Calculated properties

Calculations on the surface reaction RhCl(PF3)2* + Al* ⟶ Rh(PF3)2* + AlCl* on the Rh(111) slab with rev-vdW-DF2 (remark: this method missed its lab check) yield a ΔE‡ from the separately adsorbed reactants of 0.05 eV.
With r2SCAN with HSE06 band edges, we obtain for Y at the Si position in 4H-carborundum (site 2a, first coordination shell 4 × C, average site–C distance 1.88 Å) (remark: less sure for a partly filled d or f shell; the host's gap may be too narrow; this method missed its lab check) an ε(+/0) − Ev of 0.45 eV, an Ec − ε(+/0) of 2.69 eV, an ε(0/-) − Ev of 0.99 eV and an Ec − ε(0/-) of 2.15 eV.
With r2SCAN+rVV10, we obtain for a free-standing (100) slab of tetragonal (P42/nmc) ZrO2 with 16 cation layers (3.6 x 3.6 x 5.2 Å reference cell for hkl, uncovered surfaces) (remark: not checked against measurements) a ⟨q_Bader⟩ of cations in cation layer 1 (surface layer = 1, average of both faces) of 2.62 e, a ⟨q_Bader⟩ of cations in cation layer 2 (surface layer = 1, average of both faces) of 2.65 e, a ⟨q_Bader⟩ of cations in cation layer 3 (surface layer = 1, average of both faces) of 2.66 e, a ⟨q_Bader⟩ of cations in cation layer 4 (surface layer = 1, average of both faces) of 2.69 e, a ⟨q_Bader⟩ of cations in cation layer 5 (surface layer = 1, average of both faces) of 2.68 e and a ⟨q_Bader⟩ of cations in cation layer 6 (surface layer = 1, average of both faces) of 2.69 e.
With optB88-vdW//r2SCAN+rVV10, we obtain for the reaction Hf(MeCp)2Me(OMe) → C14H19HfO* + H* (by C-H scission, with the H going to the surface's N; Hf(MeCp)2Me(OMe) = methoxo(methyl)bis(methylcyclopentadienyl)hafnium) on pristine TiN(100) (1.16 nm² supercell) (remark: r2SCAN+rVV10 missed its lab check on barriers) an activation barrier from the adsorbed state of 1.11 eV and an energy of the transition state with respect to the separated reactants of -0.22 eV.
With rev-vdW-DF2, we obtain for a single adsorbed F atom on Si-terminated PtSi(011), cell axes ordered b < a < c (remark: this method missed its lab check on binding energies) an adsorption free energy in the harmonic approximation at 200 °C and 10 Pa of -4.66 eV, an adsorption free energy in the harmonic approximation at 300 °C and 10 Pa of -4.45 eV and an adsorption free energy in the harmonic approximation at 400 °C and 10 Pa of -4.24 eV.
Calculations on the gas-phase dissociative electron attachment e⁻ + iPrCpH → C5H5⁻ (SMILES [C]1=CC=CC1) + iPr (parent molecule: 1-isopropylcyclopentadiene) with ωB97M-V//ωB97X-D3(BJ) (remark: not checked against measurements) yield a 0 K thermochemical limit for the reaction of 3.20 eV.
Calculations on the Cu adatom on Al/Cu-terminated D513 Cu2Al3(10-10) (ideal cut, lowest-energy termination) with DFT-PBEsol (remark: not checked against measurements; its lowest form is Cu on Al's site plus Al adatom; a lower form of the defect may exist; this ideal face wouldn't be stable in equilibrium) yield an effective energy of formation at 300 °C with respect to the bulk stoichiometric crystal of 0.33 eV.
With optB88-vdW//rev-vdW-DF2, we obtain for TiCl2 adsorbed on the (131) surface of C54-phase TiSi2 with mixed Si/Ti termination (lattice parameters a < b < c) (remark: the same calculation in rev-vdW-DF2 missed its lab check) a formation energy w.r.t. Ti(s) + HCl(g) + H2(g) of -5.39 eV.
Calculations on H3O⁺-assisted hydrolytic cleavage of the Ge–O linkage of Ge(OH)2F-OSiH3 (a molecular model of SiGe oxide) in water (3 extra explicit H2O, [etchant] = 1 M, associative pathway) with ωB97M-V/SMD//B3LYP-D4 (remark: this method missed its lab check; probably too high, as the hydronium must stay beside the bond) yield an electronic energy of the exit-channel complex relative to the separated-reactant asymptote of -27.7 kJ mol⁻¹.
Calculations on the ligand transfer F* + HBr → Br* + HF, which hands Br to a top Zn atom (originally bonded to 5 F) on (110) ZnF2 (1.65 nm² surface cell) with r2SCAN+rVV10 yield a zero-point energy correction to the reaction energy, from separated reactants to separated products of 0.05 eV.
With DFT-r2SCAN, we obtain for an O atom (bonded to 2 In and 2 Zn; 2.51 Å from the defect) at an O vacancy holding two H (charge +2; as one H on metal and a hydroxyl; the missing O was bonded to 2 In and 2 Zn; nearest metals In at 1.9 Å, In at 2.1 Å, Zn at 2.4 Å, Zn at 3.1 Å and Ga at 3.6 Å) in underdense amorphous InGaZnO4 of density 5.53 g/cm³ (remark: not checked against measurements; a learned potential made the glass; without the cell's charged background, about 0.2 eV higher per unit of positive charge; with the core hole its sign may differ) an O 1s binding energy shift in the initial-state approximation, relative to the O mean in the pristine film of 0.38 eV and an initial-state ΔBE(O 1s) vs. the same atom without the defect of 0.48 eV.
With ωB97M-V/SMD//B3LYP-D4, we obtain for the fourth intermediate in the aqueous cleavage of the Ge-O bond of GeF3-OSiH3 (a cluster model of SiGe's oxide) by HF (3 further explicit waters, etchant at 1 mol/L, associative path; at this point: adduct) a WBI(Ge–O_leaving) of 0.34, an IAO-derived charge of the germanium center of 1.86 e and an IAO atomic charge on the departing O atom of -0.80 e.